According to GGA-PBEsol, La$_5$IrGa$_2$ (Pbam, no. 55) has a frequency of the lowest Γ-point optical mode (negative values denote imaginary frequencies) of 28.55 cm^-1.
According to AM05, a silver-on-magnesium substitution ($\mathrm{Ag_{Mg}}$) in chalcopyrite magnesium germanium phosphide (1 of 10 replaced) (remark: doubtful: it includes the strain energy of another functional's geometry) has a substitution energy E$_{sub}$ of 1.79 eV.
At the GGA-PBEsol level, ordered Sn$_{0.5}$Ge$_{0.5}$ (C2/m, no. 12) shows a formation energy of 0.03 eV atom⁻¹.
According to r2SCAN meta-GGA, a ruthenium-on-zirconium substitution ($\mathrm{Ru_{Zr}}$) in ZrO$_2$ (zirconium dioxide) (P4$_2$/nmc, no. 137) (1 of 16 replaced) has a substitution energy E$_{sub}$ of 9.00 eV.